Calculated properties

Calculations on BaAl2PbO6 [#123] with MACE-MPA-0 (machine-learned potential) yield a frequency of the lowest Γ-point optical mode (negative values denote imaginary frequencies) of -67.49 cm^-1.
With PET-OMAD-S (machine-learned potential), we obtain for ScGaN2 [P3m1] (+2% biaxial strain in the (11-20) plane) a V/N of 13 Å³ per atom.
With PBE+D3, we obtain for GeSiO4 [Cmmm] (-0.8% uniaxial strain along [100]) a V/N of 9 Å³ per atom.
Calculations on BaSrHf2O6 [#25] with GGA-PBE yield a V/N of 15 Å³ per atom.
With vdW-DF, we obtain for lithium hexachloroniobate [#148] (uniaxial strain ∥ [0001]: -1.6%) an effective mass of electrons of 1.87 mₑ.
With r²SCAN+D3(BJ), we obtain for antifluorite distrontium silicide a calculated energy band gap of 0.5 eV.
Calculations on Sn3Al [#123] with LDA (remark: doubtful: it relaxed to a cell whose proportions differ from the given one's by over 8%) yield a density of states N(E) averaged over approximately EF ± 0.2 eV of 0.509 states/eV per atom and a ⟨vF⟩ of 11.54 10⁵ m/s.
Calculations on GaAl4P5 [#44] with LDA (remark: doubtful) yield an effective mass of electrons of 0.32 mₑ.